Simulation summary

[rev-vdW-DF2] hydrogen interstitial in the subsurface region of Ir(111), 1.7 H atoms/nm², most stable site 2.15 to 4.3 Å deep: lowest of three vibrational eigenfrequencies with only the H atom free to move = 618 cm⁻¹, H vib. freq. (fixed host, 2nd highest of 3 modes) = 644 cm⁻¹, H vibrational frequency (highest of three modes, frozen lattice) = 653 cm⁻¹
[rev-vdW-DF2] interstitial H in the subsurface of Si-terminated NiSi2(111), 2.0 H atoms/nm², most stable site 2.58 to 5.16 Å deep: lowest of three vibrational eigenfrequencies with only the H atom free to move = 856 cm⁻¹, H vib. freq. (fixed host, 2nd highest of 3 modes) = 859 cm⁻¹, H vibrational frequency (highest of three modes, frozen lattice) = 925 cm⁻¹
[rev-vdW-DF2] subsurface H_i in WSi2(112) (tetragonal, Si termination), the most weakly bound atom of an adsorbed layer of 9.7 H atoms/nm² (8 per cell), with the others left on the surface, most stable site 2.15 to 4.3 Å deep: lowest of three vibrational eigenfrequencies with only the H atom free to move = 958 cm⁻¹, H vib. freq. (fixed host, 2nd highest of 3 modes) = 1029 cm⁻¹, H vibrational frequency (highest of three modes, frozen lattice) = 1338 cm⁻¹